Calculations on ordered In0.5Ga0.5AlBSb3 in C2, No. 5 with r2SCAN yield a S-wave velocity of the polycrystalline material of 2.637 km/s and an elastic Debye temperature θ_D of 293.6 K.
With r2SCAN, we obtain for Au2PdNi3Ta2 in C222, No. 21 a heat of formation of -0.17 eV atom⁻¹.
With r2SCAN, we obtain for the Sb(V)^{0} defect in VSbO5 in C2/c, No. 15 (28-atom simulation cell) an average displacement of first-nearest-neighbor atoms away from the defect site of 0.151 Å and a maximum displacement of a host atom from its unrelaxed position of 0.237 Å.
With PBEsol, we obtain for a (001)-oriented surface of vanadium(III) oxyfluoride in P4_12_12, No. 92 (slab thickness = 7.6 Å) a magnetization M of 0.67 μB/atom.
Calculations on a (010)-oriented surface of ordered Mg0.25Zn0.75Se0.25Te0.75 in Cm, No. 8 (slab thickness = 4.3 Å) with HSE06 yield a mean nearest-neighbor separation of 2.503 Å, a slab thickness d between the centres of the outermost atoms of 3.062 Å and a shortest nearest-neighbor distance of 2.386 Å.
Calculations on a neutral Ag vacancy in Pt2AgSe4 in P2/m (28-atom cell, from the pure elements) with PBEsol yield a formation energy of 0.74 eV.
With sX-LDA, we obtain for a (11-20)-oriented surface of ordered Mg0.5Hg0.5I in R-3m, No. 166 (slab thickness = 10.2 Å) a calculated min. direct gap of 2.269 eV.
Calculations on the V(Ni)^{0} defect (site 3 of 3) in GaNi4La2Si3 in P-4m2, No. 115 (30-atom supercell, elemental reference states) with TM (remark: doubtful: it includes the strain energy of another functional's geometry) yield a formation energy of 1.50 eV.